CuReF6 in P-1 was studied in r2SCAN, where its energy offset ΔE to the next same-spin valence band equals 0.01 eV.
Within r2SCAN+rVV10, Li₃PuCl₈ in R-3m is found to have an energy offset ΔE to the next same-spin valence band of 0.00 eV.
Cr₅O₁₂ in Pbcn was studied in r2SCAN+U, where its energy offset ΔE to the next same-spin valence band equals 0.00 eV.
Within r2SCAN+U, BaMn(PO4)2 in C2/m is found to have an energy offset ΔE to the next same-spin valence band of 0.01 eV.